Crystal, System, Functional, Remark, Result
clean (2 × 1) Si(001) surface, "gain peak (mostly the As-H stretch of AsH2 bonded to Si) in the infrared difference spectrum (after less before, reacting groups only, field normal to the surface, 20 cm-1 line width) of the step AsH3(g) → AsH2* + H* (at the two atoms of one dimer (bare Si and bare Ge)), supercell cross-section 2.4 nm²", r²SCAN+rVV10, the product may have lower forms, vibrational frequency in the harmonic approximation 2148 cm^-1
hydroxylated (-111) face of monoclinic-phase HfO2 with singly coordinated OH at 2.3 nm⁻² and bridging OH at 2.3 nm⁻², "band of the bend of CH bonded to two C (the 4th highest in wavenumber of 9 such; 2 modes per cell) at the reacting site after the step OH* + aniline → NHPh* + H2O, supercell cross-section 1.3 nm²", PBEsol, such values missed their lab check in r2SCAN+rVV10; the product may have lower forms, harmonic freq. (intensity-weighted avg.) 1139 cm^-1
amorphous SiO2 surface model (OH coverage = 4.1 nm⁻²), "band of the Si-O stretch of OH bonded to Si (mixed with the motion of the slab's own bonds; bend of OH bonded to Si; 6 modes per cell) at the reacting site before the step O-H* + O-MoCl4* → (O)2MoCl3* + HCl (earlier: MoCl5 binds at O-H and loses Cl as HCl), supercell cross-section 1.5 nm²", rev-vdW-DF2, "such values missed their lab check in r2SCAN+rVV10; one small patch, and a learned potential made the glass", harmonic freq. (intensity-weighted avg.) 969 cm^-1
β-Si3N4(0001) with 6.0 NH2 and 6.0 NH per nm², "band of the C-H stretch of CH3 bonded to N (the highest in wavenumber of 3 such; one mode per cell) at the reacting site after the step N-H* + SiMe2(NMe2)2 → N-SiMe(NMe2)2* + CH4, 1.5 nm² cell", PBEsol, such values missed their lab check in r2SCAN+rVV10; the product may have lower forms, vibrational frequency in the harmonic approximation 3036 cm^-1
"hydroxylated α-Al2O3(0001), with 15.3 bridging OH per nm²", "band of the skeletal bend at C bonded to three C and Hf (mixed with the skeletal bend at CH bonded to two C and Hf; one mode per cell) at the reacting site after the step O-H* + Hf(MeCp)2Me(OMe) → O-Hf(MeCp)2(OMe)* + CH4, 1.4 nm² cell", r²SCAN+rVV10, such values missed their lab check in r2SCAN+rVV10; the product may have lower forms, vibrational frequency in the harmonic approximation 628 cm^-1; harmonic frequency ω of the deuterated analog (D for H) 557 cm^-1